First-principles data

Compound, Symmetry, Case, Theory, Surface energy [J/m2]
MoPd4, R-3m, "(10-11) surface, 9.5 Å film", MACE-MPA-0 (machine-learned potential), 1.7